orthorhombic Mg₈PdAu₂ intermetallic (Immm, #71), (001) surface, 12.5 Å slab / r2SCAN+SOC (remark: doubtful: it includes the strain energy of another functional's geometry) / surface energy 0.99 J/m²
rhombohedral Co₂PdNi₂ intermetallic (R3̄m, #166), (101̄1) surface, 4.4 Å slab / DFT (PBEsol) / surface energy 2.47 J/m²